Computed values

When the aqueous [Co(CH2N5)(H2O)5]²⁺ ion (octahedral, quintet, ligand bound by 1 ring N; ligand, in any protonation state: 5-aminotetrazolate) is calculated with B3LYP-D4/C-PCM with 12 explicit outer waters (remark: a ligand is largely a radical, so the oxidation state is only formal), the mean bond length from Co to the ligand's ring N is 2.212 Å, the mean bond length from Co to water is 2.130 Å, the number of hydrogen bonds donated to the outer waters is 10 and the number of hydrogen bonds accepted from the outer waters is 3. When EtOH adsorbed on bare GaN(10-10) (coverage 1.01 per nm², reacted: split into C2H5O (on Ga) and H (on N), 1 O-H bond opened) is calculated with rev-vdW-DF2//r2SCAN+rVV10 (remark: not checked against measurements; other products may be lower), the reactive adsorption energy from the gas (negative if exothermic) is -2.28 eV. We ran HSE06-D3(BJ)//r2SCAN+rVV10 on the reaction Hf* + 4 F* + 2 H(Me2amd)(g) → Hf vacancy + HfF2(Me2amd)2(g) + 2 HF(g) (Me2amd = N,N'-dimethylacetamidinate) at a top Hf atom (originally bonded to already come out onto the surface, 6.3 Å from its site, and has 6 F) on fluorine-terminated m-HfO2(-111) with a F surface density of 18.3 nm⁻² (reconstructed surface, 1.31 nm² cell) (remark: r2SCAN+rVV10 missed its lab check on which materials etch; the surface has many rebuilt forms, and lower ones may exist; the surface is metastable, as it has a lower form) and found that its overall reaction energy per atom removed is 3.17 eV. When the aqueous cleavage of the Al-N bond of Al(OH)2(H2O)-NHAl(OH)2(H2O) (a cluster model of AlN) by OH⁻ (3 further explicit waters, etchant at 1 mol/L, hydrolysis) is calculated with ωB97M-V/SMD//B3LYP-D4 (remark: this method missed its lab check; the metal has fewer neighbors than in many solids, so may react far more easily than its film; the metal may hold too few waters; ωB97M-V's barriers on metals are below measured ones; forms with a further bridge, which can be much lower, were left out), the Gibbs energy barrier at 25 °C (largest rise from the reactants or any minimum reached first) is 49.5 kJ/mol and the log10 of the Eyring rate per bond in s⁻¹ (25 °C, 1 mol/L of etchant) is 4.1. We ran r2SCAN ΔSCF on r2SCAN+rVV10 geometries on an N atom (in C8H25N4Sn; bonded to 2 C and Sn, and to Hf of the surface; one of 2 alike) of reacted Sn(NMe2)4 (turned into C8H25N4Sn (with H from the slab, on Hf and O)) on hydroxylated (-111) surface of monoclinic HfO2 with 2.3 terminal and 2.3 bridging OH groups per nm² (adsorption density 0.76 nm⁻²) (remark: its lab check passed, but had no case like this; other products may be lower) and found that its core-level N 1s binding energy (from the vacuum level of the adsorbate-free surface, calibrated to one measured line) is 403.36 eV. We ran ωB97M-V/SMD//B3LYP-D4 on aqueous-phase Si–N bond cleavage by H2O, aided by F⁻, in the SiN_x model cluster Si(NH2)2F-NHSiH3 (explicit solvation by 3 further H2O, 1 mol dm⁻³ etchant, by an associative mechanism) (remark: this method missed its lab check) and found that its Gibbs energy of the reactant complex relative to the separated reactants (25 °C) is 21.6 kJ/mol, its Gibbs energy of the first transition state relative to the separated reactants (Si-O forms and H transfer, 25 °C) is 61.8 kJ/mol, its Gibbs energy of the first intermediate relative to the separated reactants (adduct, 25 °C) is 44.7 kJ/mol, its Gibbs energy of the second transition state relative to the separated reactants (2 H transfers, 25 °C) is 52.7 kJ/mol, its Gibbs energy of the second intermediate relative to the separated reactants (adduct, 25 °C) is -15.0 kJ/mol and its Gibbs energy of the third transition state relative to the separated reactants (2 H transfers, 25 °C) is 54.4 kJ/mol. When an O atom (bonded to 3 Ga; 3.44 Å from the defect) at interstitial H (charge -1; as a hydroxyl; nearest metals Zn at 2.5 Å, Ga at 2.5 Å, Ga at 2.6 Å, Ga at 2.8 Å and Ga at 3.2 Å) in amorphous In-Ga-Zn-O (In:Ga:Zn = 2:3:1) is calculated with DFT (r2SCAN) (remark: such values missed their lab check; a learned potential made the glass; metals trap two of the electrons, and in HSE06 such forms are almost never as stable as charge +1), the quadrupole coupling C_Q of ¹⁷O is 6.28 MHz and the field-gradient asymmetry η is 0.13. When oxygen vacancy in amorphous In–Ga–O (In:Ga = 1:5) (sample average) is calculated with HSE06 + transition-state theory with r2SCAN prefactors (remark: a learned potential made the glass; not checked against measurements), the log10 of the defect's diffusivity in cm²/s (charge +2, at 100 °C) is -22.3, the log10 of the defect's diffusivity in cm²/s (charge +2, at 200 °C) is -17.9, the log10 of the defect's diffusivity in cm²/s (charge +2, at 300 °C) is -15.1 and the log10 of the defect's diffusivity in cm²/s (charge +2, at 400 °C) is -13.1.